When Lu₄O₄H₃F (#6) is calculated with HSE06, the average bond length from H to its 10 closest atoms is 2.469 Å and the average bond length from F to its 10 closest atoms is 2.492 Å.